DFT results

Compound & Space group & System & Theory & Electron effective mass m* [mₑ] \\
\hline
C$_{22}$H$_{10}$Cl$_4$N$_2$ & P$\bar{1}$, No. 2 & at 1 GPa & r2SCAN+D3(BJ) & 1.78 \\